transition-state theory on rev-vdW-DF2//r2SCAN+rVV10 run on pristine Pt(111), HfCl4 adsorbed on a full inhibitor layer of ethanol (bound by EtOH → C2H5O* + ½ H2; 4.2 per nm²), A = 1.67 nm² per cell (remark: not checked against measurements; the reference layer relaxed to a lower form; with estimated vibrations) finished: Arrhenius activation energy of molecular desorption at 250 °C = 1.16 eV, log10 of the molecular desorption rate constant in s⁻¹ at 150 °C = 3.3, log10 of the molecular desorption rate constant in s⁻¹ at 250 °C = 6.0, log10 of the molecular desorption rate constant in s⁻¹ at 350 °C = 7.8
transition-state theory on r2SCAN+rVV10 run on pristine Cu(111), bis(cyclopentadienyl)ruthenium adsorbed on a full inhibitor layer of aniline (bound by aniline → C6H6N* + ½ H2; 5.4 per nm²), A = 1.48 nm² per cell (remark: not checked against measurements; with estimated vibrations) finished: Arrhenius activation energy of molecular desorption at 250 °C = 0.35 eV, log10(A_des / s⁻¹) for molecular desorption at 250 °C = 16.3, log10 of the molecular desorption rate constant in s⁻¹ at 150 °C = 12.2, log10 of the molecular desorption rate constant in s⁻¹ at 250 °C = 13.0
transition-state theory on ωB97M-V//r2SCAN+rVV10 run on amorphous Si3N4 with 4.3 NH2 and 4.3 NH per 100 Å² of surface, tricarbonyl(cycloheptatriene)molybdenum adsorbed on a full inhibitor layer of acetylacetone (enol) (bound by Hacac + NH2* → C5H7O2* + NH3; 3.4 per nm²), less one molecule per cell,, A = 1.16 nm² per cell (remark: not checked against measurements; one patch of a glass that a learned potential made; the slab has a lower form; with estimated vibrations) finished: Arrhenius activation energy of molecular desorption at 250 °C = 0.75 eV, log10 of the molecular desorption rate constant in s⁻¹ at 150 °C = 9.0, log10 of the molecular desorption rate constant in s⁻¹ at 250 °C = 10.8, log10 of the molecular desorption rate constant in s⁻¹ at 350 °C = 11.9
transition-state theory on rev-vdW-DF2//r2SCAN+rVV10 run on pristine W(110), dichlorobis(cyclopentadienyl)hafnium adsorbed on a full inhibitor layer of butanethiol (bound by BuSH → C4H9* + S* + ½ H2; 2.7 per nm²), A = 1.48 nm² per cell (remark: not checked against measurements; with estimated vibrations) finished: Arrhenius activation energy of molecular desorption at 250 °C = 0.67 eV, log10 of the molecular desorption rate constant in s⁻¹ at 150 °C = 9.6, log10 of the molecular desorption rate constant in s⁻¹ at 250 °C = 11.2, log10 of the molecular desorption rate constant in s⁻¹ at 350 °C = 12.2
transition-state theory on optB88-vdW//r2SCAN+rVV10 run on a-SiO2 (4.1 OH/nm²), MoOCl4 adsorbed on a full inhibitor layer of butylphosphonic acid (bound by BuPO3H2 + OH* → PC4H10O3* + H2O; 3.4 per nm²), A = 1.45 nm² per cell (remark: not checked against measurements; one patch of a glass that a learned potential made; the slab has a lower form; with estimated vibrations) finished: Arrhenius activation energy of molecular desorption at 400 °C = 0.76 eV, log10 of the molecular desorption rate constant in s⁻¹ at 250 °C = 9.2, log10 of the molecular desorption rate constant in s⁻¹ at 400 °C = 10.9, log10 of the molecular desorption rate constant in s⁻¹ at 550 °C = 11.9
transition-state theory on rev-vdW-DF2//r2SCAN+rVV10 run on pristine Ru(0001), bis(ethylcyclopentadienyl)ruthenium adsorbed on a full inhibitor layer of isopropanol (bound by iPrOH → C3H7O* + ½ H2; 3.8 per nm²), less one molecule per cell,, A = 1.57 nm² per cell (remark: not checked against measurements; with estimated vibrations) finished: Arrhenius activation energy of molecular desorption at 250 °C = 0.75 eV, log10 of the molecular desorption rate constant in s⁻¹ at 150 °C = 9.5, log10 of the molecular desorption rate constant in s⁻¹ at 250 °C = 11.3, log10 of the molecular desorption rate constant in s⁻¹ at 350 °C = 12.4
transition-state theory on r2SCAN+rVV10 run on a-HfO2 (6.7 OH/nm²), bis(cyclopentadienyl)dimethylhafnium adsorbed on a full inhibitor layer of butanethiol (bound by BuSH + OH* → C4H9S* + H2O; 3.3 per nm²), less one molecule per cell,, A = 1.19 nm² per cell (remark: not checked against measurements; one patch of a glass that a learned potential made; with estimated vibrations) finished: Arrhenius activation energy of molecular desorption at 250 °C = 0.70 eV, log10(A_des / s⁻¹) for molecular desorption at 250 °C = 17.8, log10 of the molecular desorption rate constant in s⁻¹ at 150 °C = 9.5, log10 of the molecular desorption rate constant in s⁻¹ at 250 °C = 11.1, log10 of the molecular desorption rate constant in s⁻¹ at 350 °C = 12.1
transition-state theory on HSE06-D3(BJ)//r2SCAN+rVV10 run on a-Al2O3 with 7.2 F/nm², MoOCl4 adsorbed, A = 1.11 nm² per cell (remark: not checked against measurements; includes a rearrangement of the surface; one patch of a glass that a learned potential made; the slab has a lower form) finished: Arrhenius activation energy of molecular desorption at 250 °C = 1.24 eV, log10 of the molecular desorption rate constant in s⁻¹ at 150 °C = 2.5, log10 of the molecular desorption rate constant in s⁻¹ at 250 °C = 5.3, log10 of the molecular desorption rate constant in s⁻¹ at 350 °C = 7.2, log10 of the molecular desorption rate constant in s⁻¹ at 450 °C = 8.6